First-principles data

- low-density amorphous structure of InGaZnO4 at 5.24 grams per cubic centimetre, H atom (neighbours Zn at 1.59 Å (which has 3 O), Zn at 1.65 Å (3 O); nearest O at 2.55 and 2.62 Å) at an O vacancy holding one H (charge -1; as H on metal; the missing O was bonded to 1 Ga and 2 Zn; nearest metals Zn at 1.6 Å, Ga at 1.7 Å, Zn at 2.1 Å, Zn at 2.8 Å and Zn at 3.7 Å): HSE06 on r²SCAN geometries (remark: such values missed their lab check, which had only other elements; a learned potential made the glass; it may ionize in a larger cell; metals trap two of the electrons, and in HSE06 such forms are almost never as stable as charge +1) ²H C_Q 0.080 MHz, electric-field-gradient (EFG) asymmetry η 0.43
- (111) face of TiN with a complete fluorine adlayer in the bulk-continuation nitrogen sites, HfCl4 adsorbed, 0.93 nm² cell, gas at 10 Pa: transition-state theory on r²SCAN+rVV10 (remark: not checked against measurements) common logarithm of the fraction of sites occupied by the intact molecule at equilibrium at 250 °C, disregarding reactions -8.9
- single Cu adatom on the Cu_0.75Ir_0.25 surface alloy on Cu(111) (alloyed in the top layer only): r²SCAN+rVV10 (remark: this method missed its lab check on metal adatoms; the added element's arrangement is assumed) energy of adsorption from the free atom (negative for stable adsorption) -3.333 eV
- c-BN, Ni_i center, neutral: DFT (PBEsol) (remark: rough, as a distortion around the defect is nearly unstable) spring constant along the line from nickel to the 4th closest boron atom 6.2 eV/Å²
- Ge(110) surface with all other sites capped by H, band of the bend of GeH bonded to three Ge (2 modes per cell) at the reacting site before the step GeH4(g) → GeH3* + H* (at two bonded surface atoms (bare Ge and bare Ge)), 1.4 nm² cell: rev-vdW-DF2 (remark: not checked against measurements) IR intensity per cell from the dynamic dipole normal to the surface 1.7 km/mol
- beta-Ga2O3 (space group C2/m, No. 12), H_i-C_O associate, charge -1, at a 3-fold site of O, Cs symmetry, local vibrational mode: the highest of 4, mainly a stretch of C-H: r2SCAN meta-GGA fractional contribution of the defect's hydrogen atom to the kinetic energy of the mode 0.93, fractional contribution of the defect's carbon atom to the kinetic energy of the mode 0.07
- H interstitial in amorphous In-Ga-O (In:Ga = 2:1), mean over 7 sites with 2 In around the hydroxyl's O: HSE06 hybrid DFT (remark: a learned potential made the glass; not checked against measurements) lowest single-hop barrier, charge +1, proton hopping to another O 0.85 eV
- gaseous SbMe2(NCO), name: (isocyanato)dimethylantimony: binary-encounter-Bethe (BEB) theory on Hartree-Fock orbitals with an ωB97M-V threshold (remark: not checked against measurements) peak value of the total electron ionisation cross-section Q_ion 13.8 Å², electron energy at the ionization cross section maximum 76 eV